At the DFT (PBE) level, ordered Sn$_{0.5}$Ge$_{0.5}$ in Pmma (remark: doubtful) shows a density of electronic states g(E) within roughly 0.2 eV on either side of the Fermi level of 0.107 states/eV per atom.

According to DFT (PBEsol), Ta2InSnS4 in P-6m2 (-1.5% uniaxial strain along [0001]) has a ⟨ε$_⊥$⟩ of 0.137 %.

At the HSE06@PBE level, ZrSn$_3$S$_8$ in R$\bar{3}$m (+1.5% biaxial strain in the (0001) plane) shows a calculated minimum direct energy gap of 1.509 eV.

According to DFT (PBEsol), Sc2YGaN4 in Pmmm has a lowest zone-centre optic mode frequency (negative when imaginary) of -117.9 1/cm.

At the MACE-MPA-0 (machine-learned potential) level, Ca$_6$BiSiN$_2$ in Fm$\bar{3}$m shows a bulk modulus K of 47 GPa.

At the DFT (PBE) level, InGa$_2$N$_3$ in Cm (-1% biaxial strain in the (100) plane) shows a directionally averaged hole effective mass (harmonic mean) of 0.198 m0, an E(ε) − E(0) of 2.947 meV/atom and a mean biaxial stress (tension positive) of -3.511 GPa.

At the DFT-LDA level, L10 PtZn (+2% biaxial strain in the (001) plane, other dimensions held) (remark: without LO-TO splitting) shows an ω$_{max}$(Γ) of 191 1/cm.

According to GLLB-SC, BaSnZr$_2$O$_6$ in P4/mmm has a conduction-band effective mass of 0.81 m0.